With DD-r2SCAN + one-dimensional multiphonon theory with HSE06 coupling, we obtain for Au on Si's site next to B on Si's site in diamond cubic Si (Fd-3m) (net spin 2 μB at charge 0 and 3 μB at charge -1) (remark: the spin is unsure; the pair isn't bound at some charges; from an extrapolated curve; other routes probably dominate; such values missed their lab check badly, and real capture can be far faster) a direct multiphonon capture cross-section at 300 K (hole capture at charge -1) of 7.8e-21 cm².
With r2SCAN + one-dimensional multiphonon theory with HSE06 coupling, we obtain for a Ga-for-Si substitution neighboring a Si vacancy (Ga<sub>Si</sub>–V<sub>Si</sub>) in 4H-SiC (on the hexagonal site of Si and the hexagonal site of Si, net spin 1 μB at charge 0 and 2 μB at charge -1, in a metastable form at charge -1) (remark: the same atoms are lower as another defect; may be a broken-symmetry spin state; the spin is unsure; the pair isn't bound at some charges; other routes probably dominate; such values missed their lab check badly, and real capture can be far faster) a direct multiphonon capture cross-section at 300 K (hole capture at charge -1) of 2.6e-14 cm².
Calculations on antisite Ga on the Zn sublattice neighboring an O self-interstitial (Ga<sub>Zn</sub>–O<sub>i</sub>) in monoclinic InGaZnO<sub>4</sub> (#10) (with its cations ordered, net spin 1 μB at charge 0 and 0 μB at charge -1) with r2SCAN + one-dimensional multiphonon theory with HSE06 coupling (remark: one charge is never the lowest (negative U); from an extrapolated curve; other routes probably dominate; such values missed their lab check badly, and real capture can be far faster) yield a direct multiphonon capture cross-section at 300 K (hole capture at charge -1) of 4.1e-15 cm².
With HISS + one-dimensional multiphonon theory with HSE06 coupling, we obtain for a Ti-for-Hf substitution neighboring an interstitial N atom (Ti<sub>Hf</sub>–N<sub>i</sub>) in monoclinic HfO<sub>2</sub> (#14) (net spin 0 μB at charge +1 and 1 μB at charge 0, in a metastable form at charge 0) (remark: one charge is never the lowest (negative U); other routes probably dominate; such values missed their lab check badly, and real capture can be far faster) a direct multiphonon capture cross-section at 300 K (electron capture at charge +1) of 8.9e-21 cm².
Calculations on a P-for-N substitution neighboring an interstitial H atom (P<sub>N</sub>–H<sub>i</sub>) in wurtzite GaN (net spin 1 μB at charge 0 and 0 μB at charge -1, in a metastable form at charge 0) with HISS + one-dimensional multiphonon theory with HSE06 coupling (remark: one charge is never the lowest (negative U); such values missed their lab check badly, and real capture can be far faster) yield a direct multiphonon capture cross-section at 300 K (electron capture at charge 0) of 1.4e-15 cm².
With r2SCAN + one-dimensional multiphonon theory with HSE06 coupling, we obtain for a Pt-for-Sn substitution (Pt<sub>Sn</sub>) in rutile SnO<sub>2</sub> (#136) (net spin 1 μB at charge +1 and 0 μB at charge 0) (remark: such values missed their lab check badly, and real capture can be far faster) a direct multiphonon capture cross-section at 300 K (hole capture at charge 0) of 5.2e-15 cm².
With DD-r2SCAN + one-dimensional multiphonon theory with HSE06 coupling, we obtain for a Cu-for-Zr substitution (Cu<sub>Zr</sub>) in monoclinic ZrO<sub>2</sub> (net spin 1 μB at charge 0 and 0 μB at charge -1) (remark: the spin is unsure; a lower electronic state was found; the host also self-traps holes; from an extrapolated curve; near or past the s-wave limit, so it only shows fast capture; such values missed their lab check badly, and real capture can be far faster) a direct multiphonon capture cross-section at 300 K (hole capture at charge -1) of 3.4e-14 cm².
Calculations on a C-for-Si substitution neighboring a C-for-Si substitution (C<sub>Si</sub>–C<sub>Si</sub>) in beta-Si<sub>3</sub>N<sub>4</sub> (net spin 0 μB at charge 0 and 1 μB at charge -1, in a metastable form at charge -1) with r2SCAN + one-dimensional multiphonon theory with HSE06 coupling (remark: one charge is never the lowest (negative U); the pair isn't bound at some charges; other routes probably dominate; such values missed their lab check badly, and real capture can be far faster) yield a direct multiphonon capture cross-section at 300 K (hole capture at charge -1) of 2.5e-20 cm².
Calculations on a S-for-O substitution neighboring a Zr-for-Si substitution (S<sub>O</sub>–Zr<sub>Si</sub>) in alpha-quartz SiO<sub>2</sub> (net spin 1 μB at charge +1 and 0 μB at charge 0) with r2SCAN + one-dimensional multiphonon theory with HSE06 coupling (remark: it has rearranged away from the named sites; one vibration describes it poorly; depends on where the coupling is taken; such values missed their lab check badly, and real capture can be far faster) yield a direct multiphonon capture cross-section at 300 K (hole capture at charge 0) of 1.6e-15 cm².
Calculations on Ag on Al's site in wurtzite AlN (P63mc) (net spin 3 μB at charge +1 and 2 μB at charge 0) with r2SCAN + one-dimensional multiphonon theory with HSE06 coupling (remark: such values missed their lab check badly, and real capture can be far faster) yield a direct multiphonon capture cross-section at 300 K (hole capture at charge 0) of 1.8e-16 cm².
With HSE06 + one-dimensional multiphonon theory, we obtain for Ge on Al's site next to a vacancy of O in α-Al2O3 (R-3c) (net spin 1 μB at charge -2 and 0 μB at charge -3) (remark: the same atoms are lower as another defect; such values missed their lab check badly, and real capture can be far faster) a direct multiphonon capture cross-section at 300 K (electron capture at charge -2) of 1.3e-19 cm², a direct multiphonon capture cross-section at 150 K (electron capture at charge -2) of 1.1e-20 cm², a direct multiphonon capture cross-section at 450 K (electron capture at charge -2) of 3.7e-19 cm², a direct multiphonon capture coefficient at 300 K (electron capture at charge -2) of 2.4e-12 cm³/s and an activation energy of the capture cross-section near 300 K (electron capture at charge -2) of 0.08 eV.
Calculations on a S-for-O substitution neighboring a Ga vacancy (S<sub>O</sub>–V<sub>Ga</sub>) in β-Ga<sub>2</sub>O<sub>3</sub> (#12) (on the Ga site with 4 O neighbours at a mean 1.84 Å and the O site with 3 Ga neighbours at a mean 1.87 Å, net spin 1 μB at charge +2 and 0 μB at charge +1, in a metastable form at charge +1) with HSE06 + one-dimensional multiphonon theory (remark: it has rearranged away from the named sites; one charge is never the lowest (negative U); the same atoms are lower as another defect; the host also self-traps holes; from an extrapolated curve; the repulsion is overstated; such values missed their lab check badly, and real capture can be far faster) yield a direct multiphonon capture cross-section at 300 K (hole capture at charge +1) of 2.1e-24 cm², a direct multiphonon capture cross-section at 450 K (hole capture at charge +1) of 7e-23 cm² and a direct multiphonon capture coefficient at 300 K (hole capture at charge +1) of 1.3e-17 cm³/s.
Calculations on an As-for-O substitution (As<sub>O</sub>) in wurtzite ZnO (#186) (net spin 1 μB at charge +2 and 2 μB at charge +1, in a metastable form at charge +2) with r2SCAN + one-dimensional multiphonon theory with HSE06 coupling (remark: one charge is never the lowest (negative U); one charge would lose its carrier to a band; from an extrapolated curve; other routes probably dominate; such values missed their lab check badly, and real capture can be far faster) yield a direct multiphonon capture cross-section at 300 K (electron capture at charge +2) of 6.7e-23 cm².
With HSE06 + one-dimensional multiphonon theory, we obtain for an O vacancy neighboring an interstitial H atom (V<sub>O</sub>–H<sub>i</sub>) in ordered Hf<sub>0.5</sub>Zr<sub>0.5</sub>O<sub>2</sub> (#7) (on the O site with 2 Hf + 2 Zr neighbours at a mean 2.19 Å, net spin 0 μB at charge -1 and 1 μB at charge -2, in a metastable form at charge -2) (remark: such values missed their lab check badly, and real capture can be far faster) a direct multiphonon capture cross-section at 300 K (electron capture at charge -1) of 6.8e-17 cm², a direct multiphonon capture cross-section at 150 K (electron capture at charge -1) of 1.2e-17 cm², a direct multiphonon capture cross-section at 450 K (electron capture at charge -1) of 1.6e-16 cm², a direct multiphonon capture coefficient at 300 K (electron capture at charge -1) of 5.9e-10 cm³/s and an activation energy of the capture cross-section near 300 K (electron capture at charge -1) of 0.06 eV.
With HISS + one-dimensional multiphonon theory with HSE06 coupling, we obtain for a Co-for-Ti substitution (Co<sub>Ti</sub>) in anatase TiO<sub>2</sub> (net spin 1 μB at charge 0 and 2 μB at charge -1, in a metastable form at charge -1) (remark: the same atoms are lower as another defect; a lower electronic state was found; other routes probably dominate; depends on where the coupling is taken; such values missed their lab check badly, and real capture can be far faster) a direct multiphonon capture cross-section at 300 K (electron capture at charge 0) of 7.4e-24 cm².
With HSE06 + one-dimensional multiphonon theory, we obtain for an Ir-for-Ga substitution (Ir<sub>Ga</sub>) in zinc-blende GaP (net spin 0 μB at charge +2 and 1 μB at charge +1) (remark: such values missed their lab check badly, and real capture can be far faster) a direct multiphonon capture cross-section at 300 K (hole capture at charge +1) of 1.2e-15 cm², a direct multiphonon capture cross-section at 150 K (hole capture at charge +1) of 6.3e-16 cm², a direct multiphonon capture cross-section at 450 K (hole capture at charge +1) of 1.4e-15 cm², a direct multiphonon capture coefficient at 300 K (hole capture at charge +1) of 1.7e-08 cm³/s and an activation energy of the capture cross-section near 300 K (hole capture at charge +1) of 0.02 eV.
With HISS + one-dimensional multiphonon theory with HSE06 coupling, we obtain for a Ti-for-In substitution neighboring an In vacancy (Ti<sub>In</sub>–V<sub>In</sub>) in bixbyite In<sub>2</sub>O<sub>3</sub> (#206) (on the In site with 6 O neighbours at a mean 2.18 Å and the In site with 6 O neighbours at a mean 2.19 Å, net spin 1 μB at charge -1 and 0 μB at charge -2, in a metastable form at charge -1) (remark: one charge is never the lowest (negative U); the host also self-traps holes; from an extrapolated curve; near or past the s-wave limit, so it only shows fast capture; such values missed their lab check badly, and real capture can be far faster) a direct multiphonon capture cross-section at 300 K (hole capture at charge -2) of 1.2e-14 cm².
Calculations on a vanadium-for-La substitution in hexagonal La<sub>2</sub>O<sub>3</sub> (net spin 0 μB at charge +2 and 1 μB at charge +1) with r2SCAN + one-dimensional multiphonon theory with HSE06 coupling (remark: the host also self-traps holes; such values missed their lab check badly, and real capture can be far faster) yield a direct multiphonon capture cross-section at 300 K (hole capture at charge +1) of 5.3e-19 cm².
With DD-r2SCAN + one-dimensional multiphonon theory with HSE06 coupling, we obtain for C on As's site next to a vacancy of Ga in zinc-blende GaAs (F-43m) (net spin 2 μB at charge -2 and 1 μB at charge -3) (remark: the pair isn't bound at some charges; other routes probably dominate; such values missed their lab check badly, and real capture can be far faster) a direct multiphonon capture cross-section at 300 K (electron capture at charge -2) of 2.6e-20 cm².
Calculations on a Cu-for-Y substitution (Cu<sub>Y</sub>) in cubic Y<sub>2</sub>O<sub>3</sub> (on the Y site with 6 O neighbours at a mean 2.28 Å, net spin 2 μB at charge +2 and 1 μB at charge +1) with DD-r2SCAN + one-dimensional multiphonon theory with HSE06 coupling (remark: the same atoms are lower as another defect; the host also self-traps holes; such values missed their lab check badly, and real capture can be far faster) yield a direct multiphonon capture cross-section at 300 K (hole capture at charge +1) of 5.3e-19 cm².
Calculations on a Ni-for-Si substitution (Ni<sub>Si</sub>) in sinoite (Si<sub>2</sub>N<sub>2</sub>O) (net spin 4 μB at charge 0 and 3 μB at charge -1) with r2SCAN + one-dimensional multiphonon theory with HSE06 coupling (remark: the spin is unsure; from an extrapolated curve; near or past the s-wave limit, so it only shows fast capture; such values missed their lab check badly, and real capture can be far faster) yield a direct multiphonon capture cross-section at 300 K (hole capture at charge -1) of 4e-14 cm².